Relaxed structures from a DFT study of W on Si's site at the Si core of the 90° Shockley partial in SiC (F-43m)

They can include metastable forms and reference structures, such as a clean host or a free molecule. Learned potentials proposed many of the starting structures, and made any amorphous part.

The defect in the dipole's cell (C288Si287W, net moment 2 μB), relaxed in r2SCAN:
576
Lattice="15.0888 -15.1411 0.0158 16.9147 15.1411 -0.0209 0 0 12.3218" pbc="T T T"
Si 17.459 -12.286 0.011
C 12.055 -10.416 0.009
Si 13.837 -9.779 0.009
C 8.442 -7.885 0.016
Si 15.608 -7.254 0.005
C 15.644 -5.363 0.004
C 20.927 -5.38 0.006
Si 22.699 -4.784 0.022
Si 6.593 -4.71 0.009
Si 17.431 -4.734 0.002
C 22.753 -2.899 0.023
C 27.846 -2.915 0.006
C 6.512 -2.827 0.005
Si 2.877 -2.197 0.01
C 2.626 -0.307 0.023
C 14.289 -0.312 -0.003
Si 6.034 0.362 0.039
C 16.276 2.212 -0.004
C 27.269 2.157 0.004
C 5.868 2.263 0.002
Si 18.079 2.842 -0.007
Si 29.045 2.829 -0.007
Si 12.825 2.901 -0.001
C 18.152 4.733 0
C 23.549 4.681 0.028
C 12.868 4.768 0.005
Si 25.352 5.329 0.004
Si 9.346 5.399 -0.008
Si 14.631 5.38 0.002
Si 19.949 5.353 0.004
C 19.964 7.25 0.001
C 9.341 7.251 0
C 14.637 7.257 0.005
Si 11.105 7.858 0.02
Si 16.401 7.889 -0.001
Si 21.753 7.882 0.006
C 11.082 9.719 0.047
C 16.363 9.776 -0.005
C 21.725 9.781 -0.004
Si 12.828 10.358 0.005
Si 18.127 10.409 -0.008
C 18.032 12.299 -0.016
Si 14.471 12.909 -0.019
C 7.752 -0.375 0.054
Si 10.891 0.509 0.1
Si 23.544 2.755 0.064
Si 24.523 -2.322 0.17
C 25.057 -0.499 0.605
Si 8.793 0.505 1.247
C 26.591 -0.492 1.315
C 13.053 -12.936 1.545
Si 14.815 -12.296 1.55
C 14.739 -10.406 1.548
C 20.028 -10.361 1.537
Si 16.506 -9.772 1.548
C 11.13 -7.888 1.546
C 16.491 -7.884 1.545
C 21.773 -7.872 1.544
Si 12.93 -7.254 1.546
Si 18.261 -7.25 1.544
C 12.965 -5.352 1.545
C 18.292 -5.369 1.543
C 7.549 -5.304 1.547
Si 20.066 -4.752 1.545
Si 9.37 -4.676 1.517
Si 14.771 -4.729 1.544
C 20.149 -2.868 1.539
C 9.418 -2.758 1.469
C 14.877 -2.836 1.543
Si 11.334 -2.155 1.524
Si 16.695 -2.204 1.536
C 22.171 -0.381 1.488
C 16.935 -0.318 1.522
Si 13.489 0.332 1.547
Si 18.761 0.311 1.496
Si 30.175 0.312 1.509
C 3.253 2.231 1.538
C 13.646 2.222 1.539
C 18.96 2.199 1.526
C 8.447 2.326 1.49
Si 20.795 2.804 1.532
Si 4.973 2.91 1.527
Si 15.425 2.851 1.538
Si 10.201 2.952 1.531
C 15.495 4.738 1.541
C 20.846 4.708 1.542
C 26.244 4.665 1.538
C 10.22 4.799 1.541
Si 6.691 5.416 1.52
Si 11.991 5.384 1.545
Si 17.275 5.368 1.54
C 22.666 7.249 1.549
C 17.29 7.259 1.54
Si 13.748 7.875 1.547
Si 19.07 7.89 1.54
C 13.714 9.751 1.548
C 19.039 9.785 1.535
Si 15.462 10.396 1.536
Si 20.818 10.428 1.535
C 15.371 12.281 1.523
Si 17.109 12.93 1.522
C 16.89 14.822 1.515
Si 11.132 -9.806 1.551
Si 23.545 -7.287 1.552
Si 7.544 -7.236 1.559
C 23.541 -5.441 1.56
Si 25.291 -4.835 1.625
C 3.819 -2.817 1.556
Si 21.924 -2.271 1.553
Si 26.965 -2.328 1.554
Si 5.601 -2.141 1.566
C 5.289 -0.254 1.623
C 11.732 -0.292 1.569
Si 3.464 0.343 1.57
Si 26.27 2.726 1.551
Si 22.654 5.327 1.567
C 11.989 7.246 1.556
C 25.263 -2.993 1.715
C 24.384 2.107 1.656
Si 23.92 0.232 1.868
C 9.127 -0.279 2.933
Si 8.607 -2.108 3.031
C 29.28 -0.336 3.01
Si 21.34 0.269 3.017
Si 27.403 0.265 2.962
Si 7.573 2.957 3.03
C 15.711 -12.926 3.09
Si 17.46 -12.285 3.095
C 12.051 -10.424 3.088
C 17.393 -10.401 3.089
Si 13.835 -9.783 3.087
Si 19.146 -9.757 3.086
C 8.443 -7.888 3.096
C 13.823 -7.887 3.085
C 19.13 -7.885 3.085
Si 15.608 -7.256 3.085
Si 20.892 -7.268 3.084
Si 10.238 -7.238 3.085
C 15.645 -5.366 3.083
C 20.902 -5.412 3.086
C 10.26 -5.313 3.074
Si 22.668 -4.843 3.092
Si 12.081 -4.706 3.085
Si 17.431 -4.735 3.082
Si 6.652 -4.638 3.091
C 22.675 -3.017 3.089
C 27.848 -2.902 3.101
C 12.165 -2.805 3.091
C 17.534 -2.847 3.078
C 6.647 -2.665 3.088
Si 2.862 -2.199 3.089
Si 14.024 -2.191 3.086
Si 19.325 -2.223 3.076
C 2.609 -0.308 3.092
C 14.292 -0.307 3.1
C 19.546 -0.335 3.054
Si 0.816 0.322 3.073
Si 16.102 0.324 3.079
Si 10.883 0.352 3.099
C 11.02 2.241 3.063
C 16.285 2.212 3.075
C 21.658 2.156 3.095
C 27.244 2.163 3.064
C 5.818 2.356 3.073
Si 18.087 2.841 3.071
Si 29.033 2.818 3.06
Si 12.793 2.858 3.076
C 12.847 4.738 3.083
C 18.159 4.735 3.077
C 23.546 4.68 3.128
C 7.577 4.809 3.05
Si 25.352 5.325 3.086
Si 9.341 5.404 3.076
Si 14.619 5.365 3.082
Si 19.957 5.358 3.081
C 14.629 7.246 3.085
C 9.337 7.256 3.083
C 19.977 7.264 3.079
Si 11.107 7.85 3.102
Si 16.396 7.883 3.08
Si 21.771 7.904 3.084
C 11.09 9.702 3.129
C 16.358 9.77 3.076
C 21.762 9.828 3.075
Si 12.826 10.359 3.094
Si 18.122 10.406 3.073
C 18.022 12.294 3.064
Si 14.465 12.917 3.055
Si 6.003 0.502 3.206
Si 23.533 2.756 3.185
Si 24.356 -2.347 3.267
C 23.844 -0.513 3.731
Si 8.1 0.512 4.243
C 22.304 -0.501 4.404
C 26.734 -0.38 4.547
C 13.037 -12.939 4.623
Si 14.807 -12.301 4.629
C 14.734 -10.41 4.63
C 20.027 -10.362 4.634
Si 11.151 -9.785 4.629
Si 16.503 -9.774 4.629
C 11.142 -7.88 4.623
C 16.487 -7.887 4.627
C 21.776 -7.876 4.624
Si 18.257 -7.254 4.625
Si 23.545 -7.281 4.639
Si 7.544 -7.235 4.635
Si 12.936 -7.25 4.624
C 12.972 -5.352 4.621
C 18.286 -5.375 4.624
C 23.543 -5.426 4.645
C 7.55 -5.304 4.63
Si 20.059 -4.764 4.624
Si 9.367 -4.671 4.623
Si 14.775 -4.729 4.623
C 20.134 -2.891 4.62
C 3.806 -2.832 4.622
C 14.884 -2.84 4.621
C 9.408 -2.742 4.621
Si 21.906 -2.327 4.611
Si 26.959 -2.272 4.631
Si 11.302 -2.154 4.649
Si 16.697 -2.204 4.619
Si 5.573 -2.144 4.625
C 16.937 -0.318 4.616
Si 3.414 0.334 4.645
Si 13.447 0.34 4.644
Si 18.741 0.315 4.6
Si 30.152 0.309 4.572
C 3.251 2.229 4.623
C 13.64 2.223 4.619
C 18.948 2.205 4.615
C 8.436 2.321 4.555
Si 15.425 2.848 4.616
Si 20.775 2.819 4.62
Si 26.34 2.805 4.637
Si 4.975 2.91 4.624
Si 10.194 2.905 4.599
C 15.494 4.736 4.62
C 20.839 4.719 4.626
C 26.28 4.709 4.621
C 10.214 4.77 4.609
Si 22.647 5.339 4.648
Si 6.695 5.405 4.6
Si 11.984 5.373 4.626
Si 17.275 5.365 4.618
C 11.986 7.238 4.638
C 17.289 7.256 4.619
C 22.664 7.257 4.629
Si 13.747 7.868 4.626
Si 19.069 7.886 4.619
C 13.715 9.742 4.627
C 19.036 9.779 4.612
Si 15.461 10.396 4.615
Si 20.814 10.421 4.612
C 15.368 12.286 4.602
Si 17.108 12.931 4.602
C 16.885 14.824 4.587
Si 25.3 -4.825 4.683
C 25.277 -2.973 4.739
C 5.159 -0.282 4.677
C 11.603 -0.271 4.687
C 24.558 2.141 4.74
Si 24.988 0.259 4.953
C 7.811 -0.296 5.928
Si 21.513 0.26 6.047
C 10.274 -5.339 6.148
Si 8.316 -2.149 6.086
C 19.633 -0.337 6.101
C 29.36 -0.339 6.127
Si 27.567 0.263 6.082
C 21.69 2.157 6.137
C 5.874 2.255 6.145
Si 7.587 2.936 6.106
C 7.578 4.792 6.131
Si 9.343 5.39 6.149
C 18.03 12.298 6.145
Si 14.47 12.908 6.143
C 15.708 -12.927 6.171
Si 17.458 -12.286 6.174
C 12.054 -10.416 6.172
C 17.394 -10.398 6.17
Si 13.836 -9.779 6.171
Si 19.147 -9.743 6.167
C 8.443 -7.886 6.176
C 13.823 -7.883 6.168
C 19.136 -7.869 6.166
Si 15.607 -7.254 6.167
Si 20.905 -7.252 6.164
Si 10.242 -7.247 6.162
C 15.644 -5.363 6.166
C 20.926 -5.379 6.167
Si 22.699 -4.785 6.183
Si 6.599 -4.7 6.169
Si 12.09 -4.717 6.161
Si 17.431 -4.733 6.164
C 22.752 -2.899 6.184
C 27.845 -2.916 6.168
C 6.521 -2.81 6.161
C 12.194 -2.824 6.161
C 17.537 -2.844 6.16
Si 2.874 -2.196 6.171
Si 14.033 -2.196 6.162
Si 19.336 -2.22 6.152
C 2.618 -0.309 6.196
C 14.299 -0.313 6.162
Si 0.812 0.321 6.166
Si 16.095 0.323 6.151
Si 6.046 0.357 6.172
C 16.279 2.212 6.157
C 27.268 2.157 6.166
C 11.077 2.352 6.15
Si 18.08 2.843 6.154
Si 23.544 2.755 6.225
Si 29.044 2.829 6.155
Si 12.828 2.903 6.158
C 18.154 4.734 6.16
C 23.549 4.681 6.188
C 12.869 4.768 6.165
Si 25.352 5.328 6.164
Si 14.631 5.38 6.162
Si 19.95 5.354 6.164
C 9.339 7.244 6.158
C 14.636 7.257 6.166
C 19.966 7.252 6.162
Si 11.103 7.854 6.18
Si 16.4 7.889 6.16
Si 21.755 7.885 6.166
C 11.081 9.716 6.208
C 16.363 9.775 6.156
C 21.729 9.786 6.155
Si 12.827 10.356 6.166
Si 18.127 10.409 6.152
Si 24.522 -2.323 6.33
Si 10.926 0.505 6.274
C 25.056 -0.499 6.766
Si 8.818 0.494 7.257
C 26.59 -0.493 7.476
C 9.403 -2.764 7.595
C 22.171 -0.381 7.649
C 8.456 2.31 7.622
C 13.053 -12.936 7.708
Si 14.816 -12.296 7.712
C 14.739 -10.406 7.71
C 20.032 -10.37 7.695
Si 11.131 -9.805 7.713
Si 16.507 -9.772 7.71
C 11.13 -7.888 7.709
C 16.491 -7.885 7.707
C 21.775 -7.881 7.7
Si 12.929 -7.254 7.709
Si 18.261 -7.251 7.707
Si 23.545 -7.291 7.711
Si 7.543 -7.238 7.717
C 12.965 -5.353 7.708
C 18.291 -5.369 7.705
C 23.541 -5.443 7.719
C 7.547 -5.31 7.704
Si 20.066 -4.753 7.707
Si 9.365 -4.679 7.662
Si 14.771 -4.729 7.706
C 20.149 -2.868 7.7
C 3.823 -2.816 7.714
C 14.878 -2.837 7.707
Si 21.923 -2.272 7.714
Si 26.965 -2.328 7.715
Si 5.607 -2.15 7.723
Si 16.696 -2.204 7.699
Si 11.327 -2.149 7.684
C 11.751 -0.29 7.738
C 16.938 -0.318 7.685
Si 3.491 0.341 7.727
Si 13.498 0.332 7.714
Si 18.762 0.311 7.658
Si 30.175 0.312 7.673
C 3.262 2.227 7.695
C 13.648 2.223 7.7
C 18.961 2.199 7.688
Si 26.269 2.726 7.712
Si 20.795 2.804 7.693
Si 4.984 2.899 7.679
Si 15.426 2.851 7.7
Si 10.201 2.951 7.681
C 15.496 4.738 7.702
C 20.846 4.708 7.703
C 26.244 4.665 7.699
C 10.22 4.799 7.698
Si 22.653 5.326 7.727
Si 6.698 5.403 7.671
Si 11.99 5.384 7.704
Si 17.275 5.369 7.7
C 11.989 7.246 7.717
C 22.665 7.248 7.709
C 17.29 7.26 7.701
Si 13.748 7.875 7.707
Si 19.07 7.89 7.7
C 13.714 9.751 7.709
C 19.039 9.786 7.695
Si 15.463 10.396 7.696
Si 20.819 10.428 7.694
C 15.371 12.281 7.684
Si 17.11 12.93 7.684
C 16.89 14.821 7.681
Si 25.291 -4.836 7.786
C 5.349 -0.261 7.774
C 24.384 2.107 7.817
C 25.263 -2.994 7.875
Si 23.919 0.232 8.029
C 9.085 -0.339 8.91
Si 27.402 0.265 9.124
C 12.051 -10.423 9.25
C 17.397 -10.403 9.249
Si 13.835 -9.783 9.249
Si 19.152 -9.763 9.244
C 13.823 -7.887 9.247
C 19.132 -7.889 9.245
Si 15.607 -7.256 9.246
Si 20.895 -7.273 9.242
Si 10.235 -7.233 9.246
C 15.645 -5.366 9.245
C 20.903 -5.416 9.246
C 10.253 -5.303 9.233
Si 6.645 -4.654 9.249
Si 12.077 -4.703 9.245
Si 17.431 -4.735 9.244
C 22.675 -3.018 9.25
C 17.534 -2.847 9.24
C 6.634 -2.699 9.242
Si 2.87 -2.199 9.249
Si 14.021 -2.19 9.248
Si 19.325 -2.223 9.237
Si 8.569 -2.138 9.156
C 2.632 -0.308 9.249
C 19.546 -0.335 9.216
C 29.279 -0.336 9.171
Si 0.828 0.323 9.232
Si 16.104 0.324 9.242
Si 21.34 0.269 9.179
Si 10.845 0.358 9.24
C 16.285 2.212 9.237
C 27.244 2.163 9.225
C 5.827 2.34 9.228
C 11.012 2.253 9.221
Si 18.086 2.841 9.233
Si 29.033 2.818 9.221
Si 7.572 2.932 9.176
Si 12.791 2.861 9.233
C 12.849 4.742 9.244
C 18.158 4.735 9.238
C 7.583 4.799 9.202
Si 25.352 5.325 9.247
Si 9.344 5.404 9.234
Si 14.62 5.366 9.241
Si 19.955 5.356 9.242
C 14.63 7.248 9.245
C 9.338 7.257 9.243
C 19.975 7.261 9.24
Si 16.397 7.884 9.241
Si 21.768 7.899 9.245
C 16.36 9.771 9.237
C 21.757 9.82 9.235
Si 18.124 10.407 9.234
C 18.027 12.296 9.225
Si 14.466 12.918 9.216
C 15.718 -12.927 9.25
Si 17.468 -12.288 9.254
C 8.441 -7.888 9.256
Si 22.669 -4.844 9.253
C 27.848 -2.901 9.262
C 12.159 -2.804 9.252
C 14.297 -0.307 9.265
C 21.658 2.156 9.256
Si 23.533 2.756 9.346
C 23.545 4.679 9.289
Si 11.108 7.851 9.262
C 11.091 9.703 9.29
Si 12.827 10.36 9.255
Si 24.356 -2.347 9.428
Si 6.1 0.491 9.361
C 23.844 -0.513 9.892
C 22.304 -0.502 10.565
W 8.293 0.458 10.578
C 26.734 -0.38 10.708
Si 30.154 0.309 10.73
C 8.443 2.441 10.749
C 16.891 14.824 10.743
C 13.039 -12.939 10.783
Si 14.81 -12.301 10.788
C 14.735 -10.41 10.789
C 20.034 -10.368 10.793
Si 11.15 -9.783 10.79
Si 16.505 -9.775 10.789
C 11.14 -7.875 10.784
C 16.488 -7.888 10.787
C 21.779 -7.879 10.783
Si 18.259 -7.255 10.784
Si 23.547 -7.28 10.799
Si 7.543 -7.238 10.797
Si 12.935 -7.248 10.785
C 12.969 -5.351 10.781
C 18.287 -5.376 10.784
C 23.544 -5.426 10.806
C 7.545 -5.31 10.791
Si 20.06 -4.766 10.784
Si 25.301 -4.824 10.844
Si 9.356 -4.665 10.785
Si 14.773 -4.729 10.783
C 20.135 -2.892 10.781
C 3.811 -2.833 10.784
C 14.882 -2.84 10.782
C 9.384 -2.718 10.785
Si 21.906 -2.328 10.772
Si 26.96 -2.271 10.792
Si 5.584 -2.156 10.784
Si 11.289 -2.151 10.804
Si 16.696 -2.204 10.78
C 5.208 -0.285 10.828
C 11.581 -0.271 10.834
C 16.937 -0.318 10.779
Si 3.442 0.336 10.798
Si 13.437 0.341 10.798
Si 18.741 0.315 10.762
C 3.26 2.228 10.783
C 13.634 2.224 10.779
C 18.948 2.204 10.777
Si 15.422 2.848 10.776
Si 20.775 2.818 10.781
Si 26.34 2.806 10.798
Si 4.987 2.902 10.784
Si 10.216 2.943 10.766
C 15.493 4.736 10.781
C 20.838 4.718 10.787
C 26.279 4.71 10.782
C 10.229 4.799 10.773
Si 22.646 5.338 10.809
Si 6.702 5.4 10.757
Si 11.993 5.386 10.787
Si 17.274 5.365 10.779
C 11.992 7.247 10.799
C 17.289 7.256 10.78
C 22.662 7.255 10.79
Si 13.751 7.873 10.787
Si 19.069 7.885 10.78
C 13.718 9.746 10.788
C 19.036 9.779 10.774
Si 15.463 10.399 10.776
Si 20.814 10.418 10.774
C 15.371 12.288 10.762
Si 17.111 12.932 10.762
C 25.278 -2.973 10.9
C 24.557 2.141 10.901
Si 24.988 0.259 11.114
Si 21.513 0.259 12.208
Si 27.568 0.264 12.241
C 15.71 -12.927 12.33
C 17.396 -10.398 12.329
Si 19.149 -9.744 12.325
C 13.823 -7.883 12.327
C 19.137 -7.87 12.325
Si 20.906 -7.253 12.324
Si 10.24 -7.243 12.324
C 10.269 -5.329 12.311
Si 12.088 -4.715 12.321
C 12.189 -2.822 12.317
C 17.537 -2.845 12.32
Si 8.312 -2.178 12.316
Si 14.03 -2.196 12.32
Si 19.336 -2.221 12.312
C 19.633 -0.338 12.262
C 29.361 -0.339 12.286
Si 0.816 0.321 12.32
Si 16.09 0.324 12.31
C 21.69 2.157 12.298
C 11.07 2.352 12.316
Si 7.571 2.967 12.303
C 7.576 4.814 12.308
